Calculated properties

We ran DFT (r2SCAN) on B2S3 (space group Cmc21) and found that its mean electron effective mass is 0.52 electron masses.

When AcAg2BS4 (space group I222) is calculated with DFT-PBEsol, the mean electron effective mass is 0.57 electron masses.

We ran r²SCAN+D3(BJ) on Cd3HgSeTe3 (space group R3m) and found that its mean electron effective mass is 0.06 electron masses.

We ran r²SCAN+D4 on Bi2Sb2SeTe5 (space group C2/m) and found that its mean electron effective mass is 0.11 electron masses.

When CsScS2O8 (space group P-3m1) is calculated with TASK (remark: doubtful), the mean electron effective mass is 1.58 electron masses.

We ran WC on Rb2YScS4 (space group P-3m1) and found that its mean electron effective mass is 0.75 electron masses.

We ran r²SCAN+D3(BJ) on ordered In0.2Al0.8N (space group I-4m2) and found that its mean electron effective mass is 0.32 electron masses.

When Zn5S3SeTe (space group R3m) is calculated with hybrid DFT (HSE06), the mean electron effective mass is 0.17 electron masses.

When MgCd2ZnSe4 (space group Pmm2) is calculated with vdW-DF-cx, the mean electron effective mass is 0.11 electron masses.

We ran AK13 on AgCuCdSiS4 (space group I-4) and found that its mean electron effective mass is 0.34 electron masses.

When CaInP (space group P3m1) is calculated with DFT (r2SCAN), the mean electron effective mass is 0.34 electron masses.

When PbCd2Te3 (space group Pmn21) is calculated with DFT-PBEsol, the mean electron effective mass is 0.37 electron masses.

We ran DFT-PBEsol on Pd3Nb2O8 (space group P-1) and found that its mean electron effective mass is 1.36 electron masses.

We ran DFT-PBEsol on FrTl2NbS4 (space group I-42m) (remark: doubtful) and found that its mean electron effective mass is 1.15 electron masses.

When ZnScGaSe3Te (space group P1) is calculated with DFT-PBEsol, the mean electron effective mass is 0.66 electron masses.

When K2HfTeO6 (space group Fm-3m) is calculated with DFT (LDA), the mean electron effective mass is 0.43 electron masses.